Simulation summary

Q: What does r²SCAN give for Zr3Al2O(520) surface [P4132, #213]?
A: The surface energy is 1.9 J/m2.

Task: estimate the r²SCAN result for CoAl6Ge2(10-10) surface [P-62m, #189] (spin polarisation off).
Answer: surface energy 0.8 J/m2